Calculated properties

Compound; System; Theory; Remark; Result
amorphous In-Ga-Zn-O (In:Ga:Zn = 5:1:6); "Zn atom (bonded to 5 O; 3.88 Å from the defect) at interstitial H (charge -1; as H on metal; nearest metals Zn at 1.7 Å, Zn at 1.7 Å, Zn at 1.8 Å, In at 2.9 Å and Zn at 3.3 Å)"; r2SCAN; "such values missed their lab check; a learned potential made the glass; usually not the lowest form at this charge; includes a lasting rearrangement of the glass"; "⁶⁷Zn quadrupolar coupling constant C_Q 22.2 MHz; asymmetry parameter η of the electric field gradient tensor 0.59"
amorphous InGaZnO₄ generated with a cooling rate of 270 K/ps; "Zn atom (bonded to 4 O; 3.81 Å from the defect) at an O vacancy holding one H (charge +1; as H on metal; the missing O was bonded to 2 In and 1 Ga; nearest metals Ga at 1.5 Å, In at 2.2 Å, In at 2.7 Å, Ga at 3.5 Å and Ga at 3.6 Å)"; r2SCAN; "such values missed their lab check; a learned potential made the glass"; "⁶⁷Zn quadrupolar coupling constant C_Q -21.6 MHz; asymmetry parameter η of the electric field gradient tensor 0.33"
amorphous In-Ga-Zn-O (In:Ga:Zn = 3:1:2); "Zn atom (bonded to 4 O; 1.97 Å from the defect) at an O vacancy (charge +2; the missing O was bonded to 1 In, 1 Ga and 2 Zn; nearest metals Zn at 2.0 Å, Zn at 2.3 Å, In at 2.6 Å, Ga at 2.6 Å and In at 3.3 Å)"; HSE06 on r2SCAN geometries; "such values missed their lab check; a learned potential made the glass"; ⁶⁷Zn quadrupolar coupling constant C_Q 15.2 MHz
amorphous In-Ga-Zn oxide (In:Ga:Zn = 1:1:2); "Zn atom (bonded to 3 O; 3.44 Å from the defect) at an O vacancy holding two H (charge 0; as two H on metals; the missing O was bonded to 1 In, 1 Ga and 2 Zn; nearest metals In at 1.9 Å, Zn at 2.4 Å, Zn at 2.4 Å, Ga at 2.7 Å and Zn at 3.4 Å)"; r2SCAN; "such values missed their lab check; a learned potential made the glass; includes a lasting rearrangement of the glass"; "⁶⁷Zn quadrupolar coupling constant C_Q 50.9 MHz; asymmetry parameter η of the electric field gradient tensor 0.57"
amorphous In-Ga-Zn oxide (In:Ga:Zn = 1:3:6); Zn atom (bonded to 4 O at 1.94 to 2.09 Å), defect-free, quenched sample 2; HSE06 on r2SCAN geometries; "such values missed their lab check; a learned potential made the glass"; ⁶⁷Zn quadrupolar coupling constant C_Q 37.7 MHz
amorphous Ga-Zn mixed oxide with a molar Ga-to-Zn ratio of 1:2; Zn atom (bonded to 4 O at 1.92 to 2.05 Å) (the lower in coupling of 2 such), defect-free, quenched sample 2; HSE06 on r2SCAN geometries; "such values missed their lab check; a learned potential made the glass"; ⁶⁷Zn quadrupolar coupling constant C_Q -20.8 MHz
amorphous Ga-Zn mixed oxide with a molar Ga-to-Zn ratio of 1:1; "Zn atom (bonded to 4 O; 3.40 Å from the defect) at interstitial H (charge -1; as a hydroxyl; nearest metals Ga at 2.4 Å, Zn at 2.4 Å, Ga at 2.7 Å, Ga at 2.8 Å and Ga at 2.8 Å)"; HSE06 on r2SCAN geometries; "such values missed their lab check; a learned potential made the glass; metals trap two of the electrons, and in HSE06 such forms are almost never as stable as charge +1; includes a lasting rearrangement of the glass"; ⁶⁷Zn quadrupolar coupling constant C_Q 15.1 MHz
amorphous In-Zn mixed oxide with a molar In-to-Zn ratio of 1:3; "Zn atom (bonded to 4 O; 3.03 Å from the defect) at interstitial H (charge +1; as a hydroxyl; nearest metals Zn at 2.2 Å, Zn at 2.3 Å, In at 2.7 Å, In at 2.8 Å and Zn at 2.9 Å)"; LAK on r2SCAN geometries; "such values missed their lab check; a learned potential made the glass"; ⁶⁷Zn quadrupolar coupling constant C_Q 22.5 MHz